Calculated properties

r2SCAN+rVV10 gives c-BN(100) on SrGeO3(11-1) a work of separation W_sep of 1.41 J/m2, a smallest cross-interface atomic separation of 1.37 angstrom and a potential step due to the interface dipole of 1.23 eV.
r2SCAN+rVV10 predicts that Pb(100) on Ni2Si(001) has a work of separation W_sep of 2.03 J/m2, a smallest cross-interface atomic separation of 2.55 angstrom and a contact potential difference Φ(Pb) − Φ(Ni2Si) of -0.93 eV.
r2SCAN+rVV10 gives MgB2(0001) on In6WO12(0001) (remark: this method failed a lab check: work of separation) a work of separation W_sep of 2.56 J/m2.
r2SCAN+rVV10 predicts that TbAs(100) on monoclinic HfO2(111) (remark: this method failed a lab check: work of separation) has a work of separation W_sep of 1.08 J/m2.